- 6H-GeC in P63mc, started as P63mc (form 2): PBE0@PBE theoretical band gap 3.54 eV
- Ge4SSe2Te in Pm, -1% axial strain in the [010] direction: rev-vdW-DF2 theoretical band gap 0.60 eV
- STe3W2, freestanding sheet: r2SCAN theoretical band gap 1.36 eV
- Mg3SbBi in P3m1, +1.6% biaxial strain in the (0001) plane: PBE theoretical band gap 0.00 eV
- Al3PSb2 in Imm2, using the Ga3PSb2 cell parameters: PBE0 theoretical band gap 2.20 eV
- cubic SrTiO3 in Pm-3m, on the lattice of BaTiO3: HSEsol theoretical band gap 3.01 eV; vs lab value: unstrained SrTiO3 (Pm-3m): band gap = 3.2 eV (bulk)
- CuAu-type As2GaIn, -1% (001) biaxial strain: r2SCAN theoretical band gap 0.32 eV; vs lab value: Ga0.5In0.5As (alloy, F-43m): band gap = 0.72 eV (polycrystal, 300 K, direct, n = 5e16 to 2.5e18 cm-3, photoconductivity)
- ScPb2TaO6 in Pmm2: r2SCAN theoretical band gap 2.95 eV
- BaHf2O6Pb in P4/mmm: GW (G0W0 from PBE) theoretical band gap 4.15 eV
- AuInO2 in P4mm: r2SCAN theoretical band gap 0.00 eV
- ZrCrN2 in P4/mmm, +2.25% biaxial strain in the (001) plane, other dimensions held: LDA theoretical band gap 0.00 eV
- AsCs4PZn in R3m: PBEsol theoretical band gap 0.79 eV